{"compound": "LaPd₈Al₄", "space_group": "I4/mmm, #139", "method": "r2SCAN", "reflectance (450 nm) [%]": 51, "reflectance (550 nm) [%]": 55, "reflectance (633 nm) [%]": 59, "reflectance (650 nm) [%]": 59}
{"compound": "CrPd₄", "space_group": "I4/m, #87", "method": "r2SCAN", "states at the Fermi level [per eV per atom]": 1.00}
{"compound": "Li₂CeNdSe₄", "space_group": "P2/m, #10", "method": "r2SCAN+rVV10", "electron mass (at 9° from [101]) [m_e]": 0.54, "electron mass (across that direction) [m_e]": 0.53}
{"compound": "Pt₅InGa", "space_group": "P4/mmm, #123", "method": "r2SCAN", "width of hyperbolic range [eV]": 0.00, "mean interband ε2 from 800 to 2500 nm": 35}